Within hybrid DFT (HSE06), Tl<sub>2</sub>ZnF<sub>4</sub> (space group I4/mmm) (biaxially strained by +2% in the (001) plane) is found to have an out-of-plane strain normal to (001) of -1.907 %.
Within GW (G0W0@PBE), InAl<sub>5</sub>N<sub>6</sub> (space group P3m1) is found to have a computed bandgap energy of 2.7 eV.
RuCo<sub>2</sub>CuAl<sub>4</sub> (space group I4/mmm) (biaxially strained by +1.5% in the (001) plane) was studied in DFT (r2SCAN), where its a-axis lattice constant equals 4.004 angstrom, its cell parameter along the c axis equals 12.27 angstrom, its calculated density equals 6.590 g/cm³, its mean nearest-neighbour (NN) spacing equals 2.465 angstrom, its shortest center-to-vertex distance in the Co coordination polyhedron equals 2.425 angstrom and its longest Co–neighbour distance in the first coordination sphere equals 2.500 angstrom.
RuPt2NiAl4 (space group Cmmm) (+1% biaxial strain in the (010) plane) was studied in DFT (LDA), where its near-Fermi-level density of states (DOS, window half-width ≈ 0.2 eV) equals 0.403 states/eV per atom.
Within HISS, FePd2Rh (space group I-4m2) is found to have a magnetization M of 1.3 μB/atom.
Within BEEF-vdW, Mo<sub>3</sub>VSe<sub>3</sub>Te<sub>5</sub> (space group P3m1) (remark: doubtful: it includes the strain energy of another functional's geometry) is found to have a heat of formation of -0.4 eV per atom.
Within SevenNet-0 (machine-learned potential), BaEu4Y4 (space group I4/mmm) is found to have an arithmetic mean of the Voigt and Reuss shear moduli of 7.21 GPa, a Hill-averaged Young's modulus of 19.44 GPa, an elastic stiffness coefficient c<sub>11</sub> of 32.21 GPa, an elastic stiffness coefficient c<sub>12</sub> of 11.85 GPa, an elastic stiffness coefficient c<sub>13</sub> of 18.58 GPa and an elastic stiffness coefficient c<sub>33</sub> of 30.23 GPa.
Ce2PdIn8 (space group P4/mmm) (-1.5% uniaxial strain along [100]) was studied in DFT-PBEsol, where its cell volume per atom equals 23 Å³ per atom.
Within HLE17, HfMn<sub>2</sub>Zn<sub>3</sub> (space group P4/mmm) is found to have a computed bandgap energy of 0.0 eV.
Within MACE-MPA-0+D3(BJ) (machine-learned potential), W<sub>3</sub>MoSe<sub>4</sub>Te<sub>4</sub> (space group Cm) (under uniaxial strain of +2% in the [100] direction) is found to have an energy relative to the unstrained structure of 1.485 meV per atom and a uniaxial stress (tension positive) of 1.010 GPa.
MnBeSe2 (space group P-4m2) (spins up-up-down) was studied in hybrid DFT (HSE06), where its computed bandgap energy equals 2.5 eV.
Within PET-OMat-S (machine-learned potential), Co4Pd3Fe2 (space group C2/m) is found to have a lowest q = 0 optical phonon frequency ν<sub>opt</sub> (minus sign if imaginary) of 109.4 1/cm.
Within N12-SX, BaZrSnO<sub>5</sub> (space group C2/c) is found to have a strong optical absorption onset E<sub>onset</sub> at 10 μm⁻¹ of 5.411 eV, a reflectance (589 nm) of 9.701 %, a 589 nm refractive index of 1.905, an imaginary part of the refractive index at 589 nm of 0.000, a 193 nm refractive index of 2.385 and an imaginary part of the refractive index at 193 nm of 0.384.
TaMo2 (space group P63/mmc) was studied in hybrid DFT (HSE06), where its computed bandgap energy equals 0.0 eV.
Within DFT-PBEsol, Ta<sub>3</sub>Nb<sub>2</sub>VAs<sub>3</sub>P<sub>3</sub> (space group C2) (under uniaxial strain of +3% in the [001] direction) is found to have a cell volume per atom of 16 Å³ per atom.
Within DFT-PBEsol, Co<sub>4</sub>Rh<sub>5</sub>Zn (space group P4/mmm) is found to have an a-axis lattice constant of 2.634 angstrom, a cell parameter along the c axis of 17.72 angstrom, a calculated density of 11.02 g/cm³, a mean nearest-neighbour (NN) spacing of 2.544 angstrom, a shortest center-to-vertex distance in the Co coordination polyhedron of 2.518 angstrom and a longest Co–neighbour distance in the first coordination sphere of 2.634 angstrom.